Calculated properties

At the HSE06 + SOC level, InP/In0.75Ga0.25P on InP(001) shows an electron barrier from InP into In0.75Ga0.25P of 0.0430 eV, a hole barrier from InP into In0.75Ga0.25P of -0.0897 eV, a computed band gap of InP of 1.38 eV and a computed band gap of In0.75Ga0.25P of 1.34 eV.
At the r²SCAN+rVV10 level, an Im-3m Nb(100)/Pnma Sr3SiO(010) stack (remark: this method failed a lab check: work of separation) shows a work of separation of 1.44 J m⁻².